PBEsol gives Pt substituting for Ni in Ni2GaO4 (space group I41/amd) (1 in 8) an electronic density of states near the Fermi level (within about 0.4 eV) of 0.403 states/eV per atom, an electron spin polarization in an energy window around EF of 53.54 %, a net spin magnetic moment per cell of 12 μB and a maximum local spin moment of 1.458 μB.